According to r2SCAN meta-GGA, CaMn2P2 in P-3m1, no. 164 (remark: without scattering by spins) has a κ_ph,a (300 K, r2SCAN BTE) of 10.79 W/(m·K), a b-axis lattice thermal conductivity at room temperature from the Boltzmann transport equation with r2SCAN of 10.79 W/(m·K), a κ_L,c(300 K) from DFT (r2SCAN) + phonon BTE of 9.42 W/(m·K), a Tr(κ_L)/3 of the isotopically pure material at room temperature (BTE, r2SCAN functional) of 10.39 W/(m·K) and a r2SCAN-BTE phonon thermal conductivity at room temperature, maximised over all directions of 10.79 W/(m·K). At the r2SCAN meta-GGA level, KZn2(BO3)Br2 in R32, no. 155 shows a κ_ph,a (300 K, r2SCAN BTE) of 1.30 W/(m·K), a b-axis lattice thermal conductivity at room temperature from the Boltzmann transport equation with r2SCAN of 1.30 W/(m·K), a κ_L,c(300 K) from DFT (r2SCAN) + phonon BTE of 0.68 W/(m·K), a phonon MFP at 50% of cumulative κ_L at room temperature from the Boltzmann transport equation with r2SCAN of 6.9 nm, a Tr(κ_L)/3 of the isotopically pure material at room temperature (BTE, r2SCAN functional) of 1.10 W/(m·K) and a τ_4ph⁻¹/τ_tot⁻¹ for heat-carrying modes (r2SCAN-BTE, T = 300 K) of 39.0 %. At the r2SCAN meta-GGA level, CaZnO2 in Pnma shows a κ_ph,a (300 K, r2SCAN BTE) of 2.60 W/(m·K), a b-axis lattice thermal conductivity at room temperature from the Boltzmann transport equation with r2SCAN of 5.31 W/(m·K), a κ_L,c(300 K) from DFT (r2SCAN) + phonon BTE of 2.86 W/(m·K), a phonon MFP at 50% of cumulative κ_L at room temperature from the Boltzmann transport equation with r2SCAN of 4.4 nm, a Tr(κ_L)/3 of the isotopically pure material at room temperature (BTE, r2SCAN functional) of 3.64 W/(m·K) and a τ_4ph⁻¹/τ_tot⁻¹ for heat-carrying modes (r2SCAN-BTE, T = 300 K) of 16.1 %. At the r2SCAN meta-GGA level, Mg3GeN3 in R-3, no. 148 shows a κ_ph,a (300 K, r2SCAN BTE) of 5.88 W/(m·K), a b-axis lattice thermal conductivity at room temperature from the Boltzmann transport equation with r2SCAN of 5.88 W/(m·K), a κ_L,c(300 K) from DFT (r2SCAN) + phonon BTE of 5.01 W/(m·K), a phonon MFP at 50% of cumulative κ_L at room temperature from the Boltzmann transport equation with r2SCAN of 56.3 nm, a Tr(κ_L)/3 of the isotopically pure material at room temperature (BTE, r2SCAN functional) of 5.64 W/(m·K) and a τ_4ph⁻¹/τ_tot⁻¹ for heat-carrying modes (r2SCAN-BTE, T = 300 K) of 4.7 %. At the r2SCAN meta-GGA level, RbYO2 in R-3m, no. 166 shows a κ_ph,a (300 K, r2SCAN BTE) of 9.15 W/(m·K), a b-axis lattice thermal conductivity at room temperature from the Boltzmann transport equation with r2SCAN of 9.15 W/(m·K), a κ_L,c(300 K) from DFT (r2SCAN) + phonon BTE of 4.78 W/(m·K), a phonon MFP at 50% of cumulative κ_L at room temperature from the Boltzmann transport equation with r2SCAN of 14.7 nm, a Tr(κ_L)/3 of the isotopically pure material at room temperature (BTE, r2SCAN functional) of 7.75 W/(m·K) and a τ_4ph⁻¹/τ_tot⁻¹ for heat-carrying modes (r2SCAN-BTE, T = 300 K) of 13.1 %. According to r2SCAN+rVV10, CuAu-ordered InAlAs2 in P-4m2, no. 115 has a κ_ph,a (300 K, r2SCAN BTE) of 27.00 W/(m·K), a b-axis lattice thermal conductivity at room temperature from the Boltzmann transport equation with r2SCAN of 27.00 W/(m·K), a κ_L,c(300 K) from DFT (r2SCAN) + phonon BTE of 20.08 W/(m·K), a phonon MFP at 50% of cumulative κ_L at room temperature from the Boltzmann transport equation with r2SCAN of 201.8 nm, a Tr(κ_L)/3 of the isotopically pure material at room temperature (BTE, r2SCAN functional) of 24.75 W/(m·K) and a τ_4ph⁻¹/τ_tot⁻¹ for heat-carrying modes (r2SCAN-BTE, T = 300 K) of 13.8 %. According to r2SCAN meta-GGA, Ba2ScSbO6 in Fm-3m has a κ_ph,a (300 K, r2SCAN BTE) of 8.98 W/(m·K), a b-axis lattice thermal conductivity at room temperature from the Boltzmann transport equation with r2SCAN of 8.98 W/(m·K), a κ_L,c(300 K) from DFT (r2SCAN) + phonon BTE of 8.98 W/(m·K), a phonon MFP at 50% of cumulative κ_L at room temperature from the Boltzmann transport equation with r2SCAN of 63.0 nm, a Tr(κ_L)/3 of the isotopically pure material at room temperature (BTE, r2SCAN functional) of 9.03 W/(m·K) and a τ_4ph⁻¹/τ_tot⁻¹ for heat-carrying modes (r2SCAN-BTE, T = 300 K) of 6.5 %. At the r2SCAN meta-GGA level, BaCa3SiN4 in I41/a shows a κ_ph,a (300 K, r2SCAN BTE) of 0.97 W/(m·K), a b-axis lattice thermal conductivity at room temperature from the Boltzmann transport equation with r2SCAN of 0.97 W/(m·K), a κ_L,c(300 K) from DFT (r2SCAN) + phonon BTE of 1.00 W/(m·K), a phonon MFP at 50% of cumulative κ_L at room temperature from the Boltzmann transport equation with r2SCAN of 1.7 nm, a Tr(κ_L)/3 of the isotopically pure material at room temperature (BTE, r2SCAN functional) of 0.98 W/(m·K) and a τ_4ph⁻¹/τ_tot⁻¹ for heat-carrying modes (r2SCAN-BTE, T = 300 K) of 17.4 %.